Calculated properties

Compound; Space group; Functional; Remark; Energy of mixing from PdNb2Se6 and PdNb2Te6 in the C2/m structure [meV/atom]
monoclinic PdNb2Te4Se2; Cm; HISS; doubtful: it includes the strain energy of another functional's geometry; 3.902
monoclinic PdNb2Te5Se; Cm; DFT (r2SCAN); doubtful: it includes the strain energy of another functional's geometry; 5.205